| crystal | space group | system | expt. | theory | remark | result |
|---|---|---|---|---|---|---|
| ordered Ga0.5Al0.5P (100) surface | P-4m2 | 17.5 Å slab | - | PBEsol | doubtful: it includes the strain energy of another functional's geometry | γ_surf 0.98 J/m^2 |
| GaSe | P-6m2 | sheet, 1 layer | GaSe (phase not stated): electron affinity = 3.35 eV | revPBE+D3(BJ) | - | electron affinity (EA) 3.66 eV |
| Ge2SiC | R3m | (11-20) surface, 3.5 Å film | - | PBE+D3(BJ) | - | calculated smallest direct gap 0.972 eV |
| tantalum monocarbide (TaC) | - | slab model of the (110) surface, ~8 Å thick, outermost Ta replaced by Ti | - | optB88-vdW | - | WF 3.93 eV |
| Cd1 Fe1 Mg6 O8 | P4/mmm | neutral O vacancy (next to 6 Mg), 32-atom supercell | - | PBE | - | total spin moment m_s of the cell 7.998 μ_B; largest local magnetic moment (spin contribution) 3.528 μ_B |
| orthorhombic nickel germanide (100) surface | - | 5.3 Å slab | - | PBEsol | doubtful | N(E) within ~0.2 eV of E_F 0.662 states/eV per atom |
| Mo1 Se1 Te1 | P63mc | substitutional Cl on the Se site, biaxial ε_∥ = +1% on (0001), doping level 1/8 | - | PBE+D3(BJ) | - | substitution energy 0.66 eV |
| ordered Sn0.5Ge0.5Se0.5Te0.5 (11-20) surface | R3m | 6.3 Å slab | - | PET-OMAD-S (machine-learned potential) | - | γ_surf 0.49 J/m^2 |
| HfFe2 | Fd-3m | V substituting for Hf, 1 in 8 | - | PBE | doubtful | N(E) within ~0.4 eV of E_F 0.973 states/eV per atom; degree of spin polarisation around E_F -14.34 %; total spin moment m_s of the cell 23.31 μ_B; largest local magnetic moment (spin contribution) 1.775 μ_B |
| BiSbTe3 | R3m | sheet, 3 layers | - | PBE+D3(BJ) | - | calculated smallest direct gap 0.343 eV |
| C | Fd-3m | (111) surface, 6.2 Å film, hydrogen-capped | - | HSE06@PBE | - | ionisation energy 4.42 eV |
| HfZrO4 | Pc | (010) surface, 5.0 Å film | - | LDA | - | electron affinity (EA) 4.05 eV |